a collision-limit estimate on CCSD(T)//PBE0-D3(BJ) predicts that the gas-phase reaction HfI(OMe)3 → Hf(OMe)3 + I (remark: not checked against measurements) has a log10 of an upper bound on the high-pressure rate constant in s⁻¹ at 200 °C of -23.0, a log10 of an upper bound on the high-pressure rate constant in s⁻¹ at 300 °C of -15.7 and a log10 of an upper bound on the high-pressure rate constant in s⁻¹ at 400 °C of -10.6. HSE06 ΔSCF on r2SCAN+rVV10 geometries gives a surface Zn atom (bonded to 3 O, and to P of the adsorbate; 1.6 Å below the adsorbate-free surface's top heavy atom) beside intact adsorbed PH3 on bare non-crystalline InGaZnO4 (areal coverage of 0.86 per square nanometer) (remark: its lab check passed, but had no case like this; one small patch, and a learned potential made the glass; its calibration, in a metal, may not carry over) a binding energy E_b of the zinc 2p3/2 level with respect to the vacuum level of the surface without adsorbates (calibrated to one measured line) of 1027.84 eV. HSE predicts that the H interstitial at SiO2/4H-SiC interfaces on the two polar faces (1.2 Å into the amorphous SiO2 from interface 1, the Si face, (0001), of 4H-SiC against SiO2, bonded to 1 C at charge +2, bonded to 1 Si at charge -1) (remark: one site in one model) has a total spin magnetization in charge state +1 of 0.00 Bohr magnetons, a minimum bond length at the H atom (H–C bond), charge state +1 of 1.098 Å and an intrinsic atomic orbital (IAO) partial charge of H in charge state +1 of 0.19 e. harmonic transition-state theory on r2SCAN+rVV10//rev-vdW-DF2 gives CH3CH(C)NCHCNC(CH2)CH2* dissociation to CH3CH(C)NCHCNC(CH)CH2* + H* at the (111) surface of nickel (remark: the same calculation in rev-vdW-DF2 missed its lab check on barriers) a log10(k_f/s⁻¹) at 200 °C of 2.4, a log10(k_f/s⁻¹) at 300 °C of 4.3, a log10(k_f/s⁻¹) at 400 °C of 5.7 and a log10 k_b (s⁻¹ per site, unit coverages) at 300 °C of 7.8. PBEsol on rescaled r2SCAN geometries gives interstitial Cl in PtAl2 (space group Fm-3m) (another low site, Cl takes a site of Al and pushes that atom out, Cl next to 4 Pt and 4 Al, host Al displaced off the lattice sites, 0.41 Å from the nearest ideal Al site) (remark: not checked against measurements; a lower, broken-up form of the interstitial isn't counted) an energy relative to the most stable r2SCAN site (Cl with 3 Pt and 4 Al neighbors, host Al displaced off the lattice sites) excluding zero-point energy of 0.01 eV. optB88-vdW//rev-vdW-DF2 gives the surface step NH3* + Cl* → NH2* + HCl* on an Rh(111) slab carrying 6.0 preadsorbed Cl atoms per nm² (in-plane cell area 1.01 nm²) (remark: the same calculation in rev-vdW-DF2 missed its lab check on clean surfaces' barriers) a transition-state energy relative to the separately adsorbed reactants of 2.04 eV and a reverse barrier referenced to the products adsorbed separately of 0.63 eV. HSE06 on r2SCAN+rVV10 geometries gives the antipolar Pbca phase of ZrO2 with 6.25% of anion sites occupied by N and 3.12% of O sites left vacant for charge compensation (fully relaxed Zr32O58N4 supercell) (remark: not checked against measurements) a calculated band gap (counting any defect levels) of 4.51 eV. RPBE gives L12 ScGa3 (remark: not checked against measurements) a spin-summed Fermi surface area of 33.4 Å⁻², a mean Fermi velocity v_F of 8.83 ×10⁵ m/s and a N(E_F) of 0.494 states/(eV atom). RPBE//rev-vdW-DF2 predicts that the elementary step Si2Cl6* → SiCl2SiCl3* + Cl* on NiSi(111) (Ni/Si termination, Si precoverage 2.6 nm⁻²) (in-plane cell area 1.16 nm²) (remark: not checked against measurements) has a reaction energy relative to isolated adsorbed species, without coadsorbate interactions of -0.79 eV. rev-vdW-DF2 gives NH3 adsorbed on Ru(0001) precovered with 5.9 NH per nm² (1.02 nm² cell) a minimum adsorbate–surface N–Ru distance of 2.20 Å and a N–H bond length in the adsorbate of 1.02 Å. ωB97X-D3(BJ) predicts that gaseous HfCl(NH2)2 (name: diamidochlorohafnium) has a d(Hf–Cl) of 2.368 Å, a r(Hf-N) (center to ligand) of 2.027 Å, a min ∠Cl-Hf-N of 122 °, a maximum Cl–Hf–N valence angle of 123 ° and a θ(N–Hf–N) of 115 °. r2SCAN-D4//PBE0-D3(BJ) predicts that the gas-phase reaction RuF3 + H2 → RuHF2 + HF (remark: not checked against measurements; oxidative addition wasn't searched) has a single-step enthalpy barrier at 298 K from separated reactants of 35.2 kJ mol⁻¹. ωB97M(2)//PBE0-D3(BJ) predicts that the gas-phase reaction Sn(SiH3)4 → Sn(SiH3)3 + SiH3 has a ΔH_diss(298 K) of the bond of 271.2 kJ mol⁻¹. r²SCAN predicts that a Sc-site vacancy in ScAl (space group No. 221) (remark: this method missed its lab check on diffusion in compounds) has a migration barrier of 1.56 eV and a sum of defect formation energy and migration barrier, stoichiometric crystal at 300 °C of 2.30 eV. optB88-vdW//rev-vdW-DF2 predicts that the reaction CH3NCH* → CH3NC* + H* on Mo/N-terminated β-Mo2N(001) (remark: the same calculation in rev-vdW-DF2 missed its lab check) has an activation energy (E_a) relative to the adsorbed reactant state of 0.57 eV. PBEsol with spin–orbit coupling + Landauer transport predicts that the (332)[1-10] symmetric tilt grain boundary in C11b WSi2 (remark: the same calculation in r2SCAN missed its lab check on pure metals' clean boundaries; sensitive to the cell, as the crystal has few channels) has an area-normalized resistance of 26.9 fΩ m², an average reflection probability R of 78.8 % and a Landauer–Büttiker conductance per unit area of 0.02926 ×10¹⁵ S/m². r²SCAN predicts that a Zn atom (bonded to 4 O at 1.93 to 2.01 Å) in a-InGaZnO (In:Ga:Zn = 1:2:1) (sample 1, generated by quenching, no defect introduced) (remark: such values missed their lab check; a learned potential made the glass) has a C_Q (e²qQ/h) of ⁶⁷Zn of -15.0 MHz and an asymmetry η_Q of the quadrupole coupling tensor of 0.40. HSE06-D3(BJ)//r2SCAN+rVV10 gives the etch step (*NH)(*O)SiF2 + H2O(g) → (*NH)SiF2(OH) + *OH (H2O breaking the Si-O back bond; once the site has reacted with 1 HF) on amorphous Si2N2O with 1.7 NH2, 3.4 OH and 3.4 NH per nm² (at the Si that starts bonded to F at 1.58, F at 1.60, O at 1.62 and N at 1.68 Å, whose 1.62 Å bond breaks, 1.18 nm² cell) (remark: not checked against measurements; its edge-sharing tetrahedra may be unusually reactive; one patch of a glass that a learned potential made; one site of one small amorphous model; the surface is metastable, as it has a lower form) a relative energy of the product (separated reactants = 0) of 0.16 eV. scalar-relativistic CCSD(T) predicts that the Sc + Mo system (two neutral atoms in free space) (lowest-energy state found, with respect to the isolated atoms) (remark: not checked against measurements) has a two-body interaction energy at 0.9 Å separation of 182.6 eV, a two-body interaction energy at 1 Å separation of 112.5 eV, a two-body interaction energy at 1.1 Å separation of 69.87 eV, a two-body interaction energy at 1.2 Å separation of 42.91 eV, a two-body interaction energy at 1.3 Å separation of 25.71 eV and a two-body interaction energy at 1.4 Å separation of 14.71 eV. TASK on r2SCAN geometries gives diamond-structure Ge (Fd-3m) in which Al replaces 1.85% of the atoms (N_Al = 8.1×10²⁰ cm⁻³) (periodic neutral impurities, r2SCAN lattice of the undoped host, spin-orbit coupling neglected, conduction band minimum taken at the L point) (remark: not checked against measurements) a dopant scattering strength for holes 0.47 eV from the band edge at scattering vector 0.64 Å⁻¹, as rms matrix element times cell volume of 19 eV Å³. B2GP-PLYP-D3(BJ)//ωB97X-D3(BJ) predicts that gaseous SnMe3(NMe2) (name: (dimethylamido)trimethyltin) (remark: not checked against measurements; the ion is at best metastable) has an EA (adiabatic) of -0.48 eV and an anion VDE of 0.90 eV. r2SCAN+rVV10 predicts that the etch step *Al + *OH + HF(g) → *Al-F + H2O(g) (HF turning OH into H2O) on hydroxylated α-Al2O3(0001), with 5.1 terminal OH and 5.1 bridging OH per nm² (1.37 nm² cell) has a ZPVE correction to the activation barrier from the adsorbed state of -0.03 eV, a zero-point energy correction to the transition-state energy, relative to the separated reactants of 0.06 eV, a ZPE correction to the adsorption energy before reaction of 0.09 eV and a change in zero-point energy from the separated reactants to the separated products of 0.02 eV. CCSD(T)//ωB97X-D3(BJ) predicts that gas-phase dissociative attachment (e + Ga(NH2)3 → NH2⁻ + Ga(NH2)2) (remark: not checked against measurements) has a minimum energy thermochemically required for the reaction at 0 K of 3.16 eV. RPBE ΔSCF on r2SCAN+rVV10 geometries predicts that a C atom (bonded to 3 H and N; one of 2 alike) of gaseous N,N'-diisopropyl-N'',N''-dimethylguanidine (Hguan) (free molecule) has a binding energy E_b of the carbon 1s level with respect to the vacuum level on a scale anchored to one measured peak of 290.93 eV and a C 1s core-level shift with respect to C bound to 4 H atoms in gaseous CH4 of 0.09 eV.